{"compound": "COS adsorbed on OH-terminated amorphous HfO2 (6.7 OH nm⁻²)", "system": "adsorbed as the whole molecule, 0.84 per square nanometre", "method": "r2SCAN+rVV10", "remark": "one small patch, and a learned potential made the glass", "Bader charge on the adsorbate (net, positive for electron loss) [e]": -0.01, "adsorption-induced vacuum level shift [eV]": 0.02}